DFT results

compound; space group; case; theory; remark; result
Ti2Cd intermetallic; I4/mmm; after r2SCAN structural relaxation; LAK; -; "a-axis ρ₀λ figure of merit in the constant-mean-free-path approximation 18.1 ×10⁻¹⁶ Ω m²; ρ₀λ product along c (constant mean free path approximation) 33.4 ×10⁻¹⁶ Ω m²; ρ×λ figure of merit (constant mean free path, from the isotropic average of the conductivity tensor) 21.3 ×10⁻¹⁶ Ω m²"
SiFI3 adsorbed on Si-terminated C49-TiSi2(021) (axes a < c < b); -; -; rev-vdW-DF2; "this method missed its lab check on binding energies; some starts fell apart, so it may be short-lived"; "harmonic Gibbs free energy of adsorption at 10 Pa and 200 °C 0.78 eV; harmonic Gibbs free energy of adsorption at 10 Pa and 300 °C 1.05 eV; harmonic Gibbs free energy of adsorption at 10 Pa and 400 °C 1.31 eV"